{"compound": "α-Sb2Te3", "method": "QSGW", "calculated energy gap [eV]": 0.50, "measured": "band gap 0.3 eV (300 K)"}
{"compound": "Ba3Ga3Ge2TaO14", "space_group": "P321", "method": "DFT-HSE06", "calculated energy gap [eV]": 5.27}